Formula, Symmetry, System, Functional, Remark, Result
Ni2InSn2, -, "(100) film, thickness ≈ 9 Å, indexed as {100} in the underlying tetragonal cell, Bi substituted for the outermost Sn", DFT (r2SCAN), -, work function φ 4.11 eV
Sc2Co6B, "Fm-3m, cubic", "neutral boron-on-cobalt antisite defect (B_Co), 36-atom simulation cell, with respect to the elemental phases", MACE-MPA-0 (machine-learned potential), -, E_f -0.26 eV
Ag4Cu, -, "(001) film, approx. thickness: 9 Å, orientation: {111} (parent cubic basis), substitution: Li for outermost Ag", WC, -, average DOS within approximately ±0.2 eV of the Fermi level 0.302 states/eV per atom
Mg2CdZn3S6, "Cm, monoclinic", "neutral cadmium-on-magnesium antisite defect (Cd_Mg) (site 2 of 2), 24-atom simulation cell, with respect to the elemental phases", AM05, -, E_f 1.53 eV
BiAlO3, "P4mm, tetragonal", -, DD-r2SCANH, -, calculated max. energy gap near E_F 3.565 eV; calculated energy gap between occupied and unoccupied states 3.565 eV
AgCuO2, "P63/mmc, hexagonal", "neutral missing silver atom (v_Ag), 32-atom simulation cell, with respect to the elemental phases", hybrid DFT (HSE06), doubtful: it includes the strain energy of another functional's geometry, E_f 1.70 eV
Mg2Rh, "I4/mmm, tetragonal", -, WC, -, average DOS within approximately ±0.2 eV of the Fermi level 0.328 states/eV per atom; mean magnitude of the group velocity on the Fermi surface 7.231 10⁵ m/s
CuCdZn2O4, "P3m1, trigonal", "fluorine-on-oxygen substitution (F_O) (next to 3 Cd and 1 Cu), 25% F-doped", DFT (r2SCAN), -, average DOS within approximately ±0.4 eV of the Fermi level 0.231 states/eV per atom; cell spin magnetic moment 0.000 μB; largest single-site spin moment (m_max) 0.000 μB